Simulation summary

At the r²SCAN+rVV10 level, a wurtzite Al0.67Sc0.33N(0001) film sandwiched between two Pt(111) electrodes under short-circuit boundary conditions (8 cation planes thick, ordered alloy with zigzag chains of the rarer cation, fcc Pt strained to fit the film, abrupt single-domain model, with W in place of the metal of the electrode's first plane at its top interface, polarized toward the top interface, at the interface that the polarization points away from) (remark: not checked against measurements; an electrode reconstructed) shows a N(film)–Pt(electrode) contacts per unit interface area of 10.9 per nm², a minimum distance between N in the film and Pt in the electrode of 2.09 Å, a mean contact distance d(N_film–Pt_electrode) of 2.12 Å, a Sc(film)–Pt(electrode) contacts per unit interface area of 14.5 per nm², a minimum distance between Sc in the film and Pt in the electrode of 2.65 Å and a mean contact distance d(Sc_film–Pt_electrode) of 3.31 Å. At the r²SCAN+rVV10 level, a wurtzite AlN(0001) film sandwiched between two Pt(111) electrodes under short-circuit boundary conditions (8 cation planes thick, fcc Pt strained to fit the film, single domain, with 1/3 F added for each outermost cation at its top interface, polarized toward the top interface, at the interface that the polarization points away from) (remark: not checked against measurements; an electrode reconstructed) shows a N(film)–Pt(electrode) contacts per unit interface area of 12.0 per nm², a minimum distance between N in the film and Pt in the electrode of 2.16 Å, a mean contact distance d(N_film–Pt_electrode) of 2.17 Å, an Al(film)–Pt(electrode) contacts per unit interface area of 28.0 per nm², a minimum distance between Al in the film and Pt in the electrode of 2.78 Å and a mean contact distance d(Al_film–Pt_electrode) of 3.00 Å.